Calculated properties

According to optB86b-vdW, monoclinic NbLiS3 (C2/m, #12) (at 16 GPa) (remark: doubtful: it includes the strain energy of another functional's geometry) has a relative enthalpy ΔH vs. the R-3c polymorph of -196.9 meV/atom. At the optB88-vdW level, rhombohedral Y2O3 (R-3, #148) (at 2 GPa) (remark: doubtful: it includes the strain energy of another functional's geometry) shows a relative enthalpy ΔH vs. the R-3c polymorph of 82.37 meV/atom.